DFT results

When Pt₂AgAu₃ (Cmcm, no. 63) is calculated with r2SCAN+rVV10, the density is 18.37 g/cm³, the energy above the convex hull of competing phases is 70 meV/atom, the cohesive energy per atom is 4.44 eV per atom and the electronic DOS g(E_F) is 0.33 per eV per atom. We ran r²SCAN on MoO₃ (I4̄2d, no. 122) and found that its density is 3.53 g/cm³, its energy above the convex hull of competing phases is 25 meV/atom and its cohesive energy per atom is 5.58 eV per atom. When MoO3 (molybdite, Pnma) is measured, the density is 4.71 g/cm³ (299 K, X-ray density). When MoO3 (rhombic, Pnma) is measured, the cohesive energy is 5.5367 eV per atom (0 K). When Y₃Hf₂N₅ (R3̄m, no. 166) is calculated with r²SCAN, the density is 8.73 g/cm³, the energy above the convex hull of competing phases is 8 meV/atom, the cohesive energy per atom is 6.87 eV per atom and the electronic DOS g(E_F) is 0.20 per eV per atom. We ran PBEsol on Sc₃Ti₃N₅ (C2/m, no. 12) and found that its density is 4.73 g/cm³, its energy above the convex hull of competing phases is 19 meV/atom and its electronic DOS g(E_F) is 0.34 per eV per atom. We ran r2SCAN+rVV10 on γ-P₃N₅ and found that its density is 3.66 g/cm³, its energy above the convex hull of competing phases is 56 meV/atom and its cohesive energy per atom is 4.74 eV per atom. Experimentally, P3N5 (Imm2) has a density of 3.65 g/cm³ (γ). We ran r²SCAN on BaTi₈Sn₇O₂₄ (R3, no. 146) and found that its density is 4.53 g/cm³, its energy above the convex hull of competing phases is 32 meV/atom and its cohesive energy per atom is 5.90 eV per atom. We ran r²SCAN on Zr₃AsN₃ (C2/m, no. 12) and found that its density is 5.72 g/cm³, its energy above the convex hull of competing phases is 11 meV/atom and its cohesive energy per atom is 6.56 eV per atom. When CsRu2Au2Ga4 (I4/mmm) is calculated with r2SCAN+rVV10, the density is 9.01 g/cm³, the energy above the convex hull of competing phases is 209 meV/atom, the cohesive energy per atom is 3.94 eV per atom and the electronic DOS g(E_F) is 0.48 per eV per atom. We ran r²SCAN on TiMo₂Ga₂B₄ (Immm, no. 71) and found that its density is 7.39 g/cm³, its energy above the convex hull of competing phases is 35 meV/atom, its cohesive energy per atom is 5.73 eV per atom and its electronic DOS g(E_F) is 0.15 per eV per atom. We ran r2SCAN+rVV10 on Ba4Fe6O12(SeO4) (I-43m) and found that its density is 4.06 g/cm³, its energy above the convex hull of competing phases is 64 meV/atom and its cohesive energy per atom is 5.30 eV per atom. When KLiZnGeP₄ (I4̄, no. 82) is calculated with r²SCAN, the density is 2.73 g/cm³, the energy above the convex hull of competing phases is 45 meV/atom and the cohesive energy per atom is 3.10 eV per atom. We ran r2SCAN+U+rVV10 on CsCu₃O₂ (R3̄m, no. 166) and found that its density is 5.37 g/cm³. We ran r²SCAN on antiperovskite Rb₃AuO and found that its density is 4.66 g/cm³, its energy above the convex hull of competing phases is 20 meV/atom and its cohesive energy per atom is 2.45 eV per atom. When A15 Mo₃Ge is calculated with r²SCAN, the density is 9.96 g/cm³, the energy above the convex hull of competing phases is -85 meV/atom, the cohesive energy per atom is 5.35 eV per atom and the electronic DOS g(E_F) is 0.46 per eV per atom. Experimentally, Mo3Ge (Pm-3n) has a density of 9.97 g/cm³ (β-W type, X-ray density). When MgTe (Fm-3m) is calculated with r2SCAN+rVV10, the density is 4.84 g/cm³ and the cohesive energy per atom is 3.13 eV per atom. As measured, MgTe (hexagonal, P63mc) has a density of 3.86 g/cm³. As measured, MgTe (phase not stated) has a cohesive energy of 132 kcal/mol (four-coordinate structure). We ran r2SCAN+rVV10 on Rb3NbTeS3 (Pnma) and found that its density is 3.46 g/cm³ and its cohesive energy per atom is 3.98 eV per atom. We ran r²SCAN on Cs₅Ge₃ (C2, no. 5) and found that its density is 3.05 g/cm³, its energy above the convex hull of competing phases is 29 meV/atom, its cohesive energy per atom is 2.09 eV per atom and its electronic DOS g(E_F) is 0.31 per eV per atom. When ordered V₃Ge₀.₅Si₀.₅ (Pm3̄, no. 200) is calculated with r²SCAN, the density is 6.48 g/cm³, the energy above the convex hull of competing phases is -1 meV/atom, the cohesive energy per atom is 5.02 eV per atom and the electronic DOS g(E_F) is 1.13 per eV per atom. When TlAg₆V₅F₃₆ (C2/m, no. 12) is calculated with r²SCAN, the density is 4.04 g/cm³, the energy above the convex hull of competing phases is 29 meV/atom and the cohesive energy per atom is 3.92 eV per atom. We ran r²SCAN on HfCoP (Pnma, no. 62) and found that its density is 11.10 g/cm³, its energy above the convex hull of competing phases is -91 meV/atom, its cohesive energy per atom is 5.92 eV per atom and its electronic DOS g(E_F) is 0.10 per eV per atom. When Sc₅Ge₂S₃ (Cmmm, no. 65) is calculated with r²SCAN, the density is 4.23 g/cm³, the energy above the convex hull of competing phases is 51 meV/atom, the cohesive energy per atom is 5.30 eV per atom and the electronic DOS g(E_F) is 0.45 per eV per atom. When Tl₂InTi₁₅O₁₂Te₆ (Amm2, no. 38) is calculated with r²SCAN, the density is 5.90 g/cm³, the energy above the convex hull of competing phases is 49 meV/atom, the cohesive energy per atom is 5.51 eV per atom and the electronic DOS g(E_F) is 0.50 per eV per atom. We ran r²SCAN on Gd(CN₂)F (Pnma, no. 62) and found that its density is 5.12 g/cm³, its energy above the convex hull of competing phases is 69 meV/atom and its cohesive energy per atom is 6.18 eV per atom. We ran r2SCAN+rVV10 on Zn₁₁Fe₄PtI₃₂ (P1, no. 1) and found that its density is 4.81 g/cm³, its energy above the convex hull of competing phases is 49 meV/atom and its cohesive energy per atom is 2.40 eV per atom. When InF (Fm-3m) is calculated with r²SCAN, the density is 5.38 g/cm³, the energy above the convex hull of competing phases is 270 meV/atom and the cohesive energy per atom is 3.23 eV per atom. We ran r²SCAN on Li₃Co₄Al₅ (P4/mmm, no. 123) and found that its density is 4.06 g/cm³, its energy above the convex hull of competing phases is 30 meV/atom, its cohesive energy per atom is 3.84 eV per atom and its electronic DOS g(E_F) is 0.34 per eV per atom. We ran r²SCAN on Ca₂Y₂HfCO₂N₂ (R3m, no. 160) and found that its density is 6.04 g/cm³, its energy above the convex hull of competing phases is 97 meV/atom and its cohesive energy per atom is 6.36 eV per atom. We ran r²SCAN on PaPt₂In (P6₃/mmc, no. 194) and found that its density is 14.98 g/cm³, its energy above the convex hull of competing phases is 27 meV/atom, its cohesive energy per atom is 5.95 eV per atom and its electronic DOS g(E_F) is 0.73 per eV per atom. We ran HSE06 on Mn₁₁ScGe₁₁BO₃₆ (P1, no. 1) and found that its density is 4.80 g/cm³ and its energy above the convex hull of competing phases is 20 meV/atom. We ran r²SCAN on Mo₈N₅ (P4̄m2, no. 115) and found that its density is 9.30 g/cm³, its energy above the convex hull of competing phases is 111 meV/atom, its cohesive energy per atom is 5.62 eV per atom and its electronic DOS g(E_F) is 0.53 per eV per atom. We ran PBEsol on ordered K₁.₅Na₁.₅SbO₄ (P2, no. 3) and found that its density is 4.09 g/cm³ and its energy above the convex hull of competing phases is 17 meV/atom. When Ni6RhCu (Fm-3m) is calculated with r²SCAN, the density is 9.66 g/cm³, the energy above the convex hull of competing phases is 30 meV/atom, the cohesive energy per atom is 4.63 eV per atom and the electronic DOS g(E_F) is 1.03 per eV per atom.